First-principles data

We ran r²SCAN + T-matrix and Boltzmann transport on B at an interstitial site (B(i)) in diamond (carbon) (neutral, 1 unpaired electron, 1e20 defects/cm³) (remark: this method missed its lab check; leaves out scattering by the defect's spin or reorientation) and found that its lattice thermal conductivity at 300 K (with only the defect's force-constant change, as if it had no mass) is 653 W/(m K).

We ran ωB97X-D3(BJ) on gaseous BMe3(NCMe) (name: (acetonitrile)trimethylboron) and found that its Hirshfeld charge on the B atom is 0.07 e, its Hirshfeld charge on each methyl ligand is -0.14 e and its Hirshfeld charge on the acetonitrile ligand is 0.35 e.

When one H substituting for O in amorphous Ga2O3 (mean over sites) is calculated with HSE06 (remark: a learned potential made the glass; not checked against measurements), the lowest single-hop barrier (charge +1, from H on metal to a hydroxyl) is 1.38 eV and the lowest single-hop barrier (charge +1, H moves among the metals) is 1.63 eV.

When the dissociative (e,2e) ionization of gas-phase GeCl2(OH2) to H2O⁺ and neutral GeCl2 is calculated with PBE0-D3(BJ)//ωB97X-D3(BJ) (remark: not checked against measurements), the thermochemical threshold energy at 0 K is 12.95 eV.

When polar orthorhombic (Pca21) HfO2 with Y on 12.5% of the cation sites, Ce on 6.25% of the cation sites and compensating vacancies on 3.12% of the O sites (stress-free, one quasi-random Hf26Y4Ce2O62 cell) is calculated with r²SCAN+rVV10 (remark: the polar phase is strongly distorted), the mean Bader charge of Y is 2.25 e, the mean Bader charge of Hf is 2.73 e, the mean Bader charge of Ce is 2.40 e and the mean Bader charge of O is -1.37 e.

When H transfer from adsorbed acac to the Mo(321) surface to form adsorbed CH3C(O)CHC(CH2)O (acac: acetylacetonate) is calculated with optB88-vdW//rev-vdW-DF2 (remark: the same calculation in rev-vdW-DF2 missed its lab check), the activation barrier from the adsorbed reactant is 0.42 eV.

We ran PBE0-D3(BJ)//ωB97X-D3(BJ) on the gas-phase ion-pair formation e⁻ + Zr(SiH3)(OMe)3 → Zr(SiH3)(OMe)2⁺ + OCH3⁻ + e⁻ (remark: not checked against measurements) and found that its thermochemical threshold energy at 0 K is 9.66 eV.

We ran CCSD(T)//ωB97X-D3(BJ) on the gas-phase ion-pair formation e⁻ + MoFCl2 → MoCl2⁺ + F⁻ + e⁻ (remark: not checked against measurements) and found that its thermochemical threshold energy at 0 K is 10.49 eV.

When C at an interstitial site (C(i)) in c-silicon (charge -1, spin 1/2, about Cs symmetry) is calculated with PBEsol on HSE06 geometries, the net spin on all the C atoms is 0.01 electrons and the net spin on all the Si atoms is 0.99 electrons.

When the gas-phase reaction BBr3 + N2H4 → BBr2NHNH2 + HBr is calculated with transition-state theory with Eckart tunneling on r²SCAN-D4//ωB97X-D3(BJ) (remark: the same calculation in ωB97M-V missed its lab check on rates; overstated, as the saddle lies below the reactants), the log10 of the rate constant in cm³ molecule⁻¹ s⁻¹ (100 °C, high-pressure limit) is -10.2, the log10 of the rate constant in cm³ molecule⁻¹ s⁻¹ (200 °C, high-pressure limit) is -11.0, the log10 of the rate constant in cm³ molecule⁻¹ s⁻¹ (300 °C, high-pressure limit) is -11.6 and the log10 of the rate constant in cm³ molecule⁻¹ s⁻¹ (400 °C, high-pressure limit) is -11.9.

We ran r²SCAN+rVV10 on the reaction HF(g) → HF(surface, split or whole) on α-Al2O3 (0001), hydroxylated to 15.3 bridging OH per nm², with 1.5 HF adsorbed per nm² (1.37 nm² cell) (remark: not checked against measurements; a rebuilt layer, which a real surface needn't reach) and found that its mean reaction energy (from zero up to this coverage) is -1.37 eV and its mean reaction energy (from 0.7 per nm² up to this coverage) is -1.36 eV.

When an O atom (neighbours Zn at 1.92 Å (which has 4 O), In at 2.09 Å (4 O), In at 2.45 Å (6 O), In at 2.48 Å (5 O); 2.73 Å from the defect) at an O vacancy (charge +2; the missing O was bonded to 2 In and 1 Zn; nearest metals In at 2.2 Å, Zn at 2.3 Å, In at 2.4 Å, Ga at 3.2 Å and In at 3.5 Å) in amorphous InGaZnO4 of low density (4.75 g/cm³) is calculated with r2SCAN (remark: such values missed their lab check; a learned potential made the glass; includes a lasting rearrangement of the glass), the quadrupole coupling C_Q of ¹⁷O is 6.25 MHz and the field-gradient asymmetry η is 0.67.

We ran r2SCAN on a Zn atom (bonded to 4 O at 1.92 to 2.07 Å) in amorphous In-Zn oxide (In:Zn = 1:5) (defect-free, quenched sample 2) (remark: such values missed their lab check; a learned potential made the glass) and found that its quadrupole coupling C_Q of ⁶⁷Zn is 29.9 MHz and its field-gradient asymmetry η is 0.78.

We ran RPBE + dilute-defect thermodynamics with r²SCAN vibrations on a missing Al atom (V(Al)) in Al3Ru2 in I4/mmm (site of multiplicity 2 and symmetry 4/mmm) (remark: the same calculation in r2SCAN missed its lab check on diffusion in compounds; uses lower magnetic states in which it wasn't relaxed) and found that its log10 of the equilibrium concentration per lattice site at 400 °C (stoichiometric crystal) is -24.0, its log10 of the equilibrium concentration per lattice site at 400 °C (0.2 at.% excess Al) is -28.4 and its log10 of the equilibrium concentration per lattice site at 400 °C (0.2 at.% excess Ru) is -19.7.

We ran r²SCAN+rVV10 with spin–orbit coupling on a vacancy of Mo in free-standing monolayer 2H-MoS2 (remark: such values missed their lab check) and found that its transition level above valence band (-1/-2) is 1.90 eV, its transition level below conduction band (-1/-2) is -0.17 eV and its transition level relative to the vacuum level (-1/-2) is -4.22 eV.

When the second intermediate in the aqueous cleavage of the Si-N bond of Si(OSiH3)3-NHSiH3 (a cluster model of silicon oxynitride) by water (helped by H3PO4) (3 further explicit waters, etchant at 1 mol/L, associative path; at this point: adduct) is calculated with B3LYP-D4/C-PCM, the Si-N distance (bond to the leaving group) is 2.040 Å.

When a vacuum-separated Hf0.5Zr0.5O2 (011) slab containing 8 cation layers and constructed from the monoclinic structure (space group P21/c) (Hf and Zr in alternate planes, with 3 H2O taken up on each face per 38 Å² cell) is calculated with PBEsol on r²SCAN+rVV10 geometries (remark: not checked against measurements; sensitive to the arrangement of H), the magnitude of the difference between its faces' vacuum levels is 0.04 eV.

When tricarbonyl(trimethylenemethane)ruthenium adsorbed on a full inhibitor layer of ethanol (bound by EtOH + OH* → C2H5O* + H2O; 5.9 per nm²), less one molecule per cell, on amorphous HfO2 film surface with an areal OH density of 6.7/nm² (1.19 nm² cell) is calculated with transition-state theory on r²SCAN+rVV10 (remark: not checked against measurements; one patch of a glass that a learned potential made; with estimated vibrations), the Arrhenius activation energy of molecular desorption (250 °C) is 0.56 eV, the log10 of the prefactor of molecular desorption in s⁻¹ (250 °C) is 17.6, the log10 of the rate constant of molecular desorption in s⁻¹ (150 °C) is 10.9, the log10 of the rate constant of molecular desorption in s⁻¹ (250 °C) is 12.2 and the log10 of the rate constant of molecular desorption in s⁻¹ (350 °C) is 13.0.

We ran r²SCAN+rVV10 on a C atom (bonded to 2 Ni and 3 Al of the surface) of reacted CF (split into C (on Al and Ni) and F (on Al)) on bare NiAl(110) (coverage 1.08 per nm²) (remark: other products may be lower) and found that its bond length C-Ni (to the surface) is 1.80 Å, its shortest bond length C-Al (to the surface) is 2.02 Å, its longest bond length C-Al (to the surface) is 2.26 Å and its height above the adsorbate-free surface's top heavy atom is 0.3 Å.

When CHOH adsorbed on a (0001) ruthenium surface already carrying 1.3 ethylcyclopentadienyl ligands per square nanometer (1.59 nm² cell) is calculated with rev-vdW-DF2 (remark: an adsorbed state may be short-lived), the shortest bond from adsorbate C to surface Ru is 2.06 Å, the shortest bond from adsorbate O to surface Ru is 2.24 Å, the C-H bond length within the adsorbate is 1.10 Å, the C-O bond length within the adsorbate is 1.50 Å and the O-H bond length within the adsorbate is 0.98 Å.

We ran r²SCAN+rVV10 on a single Cu adatom on Au(111) under 3% of biaxial compression and found that its distance to the nearest Au atom (at the easiest hop's saddle) is 2.45 Å, its height above the clean surface's outermost atom (at the easiest hop's saddle) is 1.80 Å, its Bader charge (at the easiest hop's saddle) is 0.34 e and its magnitude of its Hirshfeld spin moment (at the easiest hop's saddle) is 0.00 μB.

We ran r2SCAN on Br at an interstitial site (Br(i)) in copper dialuminide in I4/mcm (most stable site, Br next to 4 Al and 4 Cu, host Al displaced off the lattice sites) and found that its vibrational energy ħω of Br in the fixed host (lowest of three modes) is 19 meV, its vibrational energy ħω of Br in the fixed host (middle of three modes) is 22 meV and its vibrational energy ħω of Br in the fixed host (highest of three modes) is 22 meV.

When a Ga atom (bonded to 4 O at 1.79 to 1.88 Å) in amorphous 2:2:1 indium-gallium-zinc oxide (defect-free, quenched sample 4) is calculated with r²SCAN with semicore states (remark: such values missed their lab check; a learned potential made the glass; the sign means little, as η is near 1), the quadrupole coupling C_Q of ⁷¹Ga is -18.3 MHz.

We ran HSE06 on a Si dangling bond (backed by two Si and one Ge, a centre of the Pb family) near the interface of SiO2 on Si0.5Ge0.5(001) coherently strained to Si (0.9 Å into the Si0.5Ge0.5 from interface 1, total charge +1, reaction: Si-H + H in a bond of the channel → bare Si + H2) (remark: one path at one site in one model; this method missed its lab check) and found that its energy of the initial state relative to the neutral dangling bond alone, H2 in the gas and a hole at the valence edge of Si0.5Ge0.5 is -0.16 eV, its energy of the transition state relative to the neutral dangling bond alone, H2 in the gas and a hole at the valence edge of Si0.5Ge0.5 is 1.18 eV and its energy of the final state relative to the neutral dangling bond alone, H2 in the gas and a hole at the valence edge of Si0.5Ge0.5 is 0.43 eV.